Crystal & Space group & Case & measured & Functional & Remark & Result \\
\hline
trigonal Cu$_{2}$ZrP$_{2}$ & P-3m1 & - & - & DFT (r2SCAN) & - & formation energy -0.8 eV per atom \\
monoclinic BiTl$_{2}$SbTe$_{4}$ & P2/m & - & - & the RPA on the bulk modulus (on r²SCAN's orbitals) & - & bulk modulus by the RPA 34.9 GPa \\
AlN & - & - & shear modulus = 131 GPa (ceramic, average over several tests, plate impact tests), Young's modulus = 310 GPa (ceramic, 99.8% purity) & DFT (r2SCAN) & - & shear modulus 132.9 GPa; Young's modulus 329 GPa \\
tetragonal CrGeO$_{4}$ & I4$_{1}$md & - & - & r²SCAN+U & - & bulk modulus 255 GPa \\
β-GaCo & - & - & - & DFT (r2SCAN) & - & shear modulus 93 GPa; Young's modulus 238 GPa \\
tetragonal AlGaAg$_{2}$S$_{4}$ & I-4 & - & - & hybrid DFT (HSE06) & - & net magnetic moment 0.0 μB per atom \\
tetragonal Mg$_{5}$TeSe$_{4}$ & I-4m2 & - & - & HSEsol & - & formation energy -1.3 eV per atom \\
tetragonal Mn$_{3}$P & I-4 & - & - & DFT (r2SCAN) & - & shear modulus 62 GPa; Young's modulus 147 GPa \\
tetragonal SnAlAgTe$_{4}$ & I-4 & - & - & hybrid DFT (HSE06) & - & theoretical band gap 1.2 eV \\
tetragonal Pt$_{9}$Mn$_{2}$Ta & P4/mmm & - & - & DFT (r2SCAN) & - & volume 15 Å³ per atom \\
rhombohedral Y$_{4}$Sr$_{3}$O$_{9}$ & R32 & - & - & r²SCAN+rVV10 & - & formation energy -3.5 eV per atom \\
K2LiInAs2 & Cmce & - & - & hybrid DFT (HSE06) & - & theoretical least direct gap 1.45 eV \\
orthorhombic Li$_{4}$B$_{2}$O$_{5}$ & Pca2$_{1}$ & - & - & hybrid DFT (HSE06) & - & theoretical least direct gap 6.34 eV \\
orthorhombic SnSr$_{3}$I$_{2}$ & Immm & - & - & hybrid DFT (HSE06) & - & theoretical least direct gap 0.64 eV; theoretical band gap with spin-orbit coupling 0.47 eV \\
monoclinic SrSiN$_{2}$ & P2$_{1}$/c & - & - & r²SCAN+rVV10 & - & shear modulus 39 GPa; Young's modulus 104 GPa \\
tetragonal Ga$_{3}$Fe$_{2}$Mn$_{4}$ & I4/mmm & - & - & DFT (r2SCAN) & - & density 7.33 g/cm³; energy above competing phases 56 meV/atom; cohesive energy 3.54 eV/atom; states at Fermi level 0.39 per eV per atom \\
tetragonal Ir$_{2}$GaO$_{6}$ & P4$_{2}$/mnm & - & - & DFT (r2SCAN) & the magnetic order is undecided & largest atomic moment 0.20 μB; magnetisation 0.00 T; size of the spin polarisation at Fermi level 0.00 %; lead of parallel spins over the best other order -1 meV per magnetic atom \\
orthorhombic AgMgCa & Pnma & - & - & DFT (r2SCAN) & - & net magnetic moment 0.0 μB per atom \\
cubic SiC$_{2}$N$_{4}$ & Pn-3m & (110) facet & - & DFT (r2SCAN) & - & surface energy 1.0 J/m² \\
monoclinic Sn$_{2}$CuAs$_{3}$ & Cc & - & - & optB86b-vdW & - & density 5.62 g/cm³; energy above competing phases 20 meV/atom; states at Fermi level 0.06 per eV per atom \\
Co3Ni & Pm-3m & - & - & r²SCAN+rVV10 & - & theoretical band gap 0.0 eV \\
K4Zr5O12 & P-3m1 & (11-22) surface & - & DFT (r2SCAN) & - & surface energy 1.0 J/m² \\
Sb4Te2S & R-3m & - & - & hybrid DFT (HSE06) & - & theoretical band gap 0.0 eV \\
KCaCl3 & Pm-3m & - & - & the RPA on the bulk modulus (on r²SCAN's orbitals) & - & bulk modulus by the RPA 28.4 GPa \\